First-principles data

* Mg₂Cd₃SeTe₄ in R3m, +2.4% biaxial strain in the (10-10) plane, other dimensions held: DFT (PBEsol) lowest optical phonon at the zone centre (negative if imaginary) 22.41 cm⁻¹
* magnesium mercury zinc oxide Mg₂HgZn₂O₅ in R3m, at 3 GPa: hybrid DFT (HSE06) calculated band gap 1.27 eV
* cesium rubidium potassium bromide CsRbK₂Br₄ in P2/m: TPSS electron effective mass 0.39 electron masses
* BaSrScNbO₆ in Cm, -0.5% biaxial strain in the (001) plane: evGW@r2SCAN calculated smallest direct gap 5.332 eV
* Hg2Cd2Se3Te in Pm, +1.5% biaxial strain in the (100) plane, other dimensions held: PET-OMAD-S+D3(BJ) (machine-learned potential) lowest optical phonon at the zone centre (negative if imaginary) 14.72 cm⁻¹
* TiZn₂Al intermetallic in P4/mmm: DFT (LDA) calculated band gap 0.00 eV
* scandium gallium nitride Sc₅GaN₆ in P2/m: DFT (r2SCAN) (remark: without LO-TO splitting) highest zone-center phonon 678 cm⁻¹
* fluorite-type CrO₂: WC largest spin moment on one atom 2.049 μB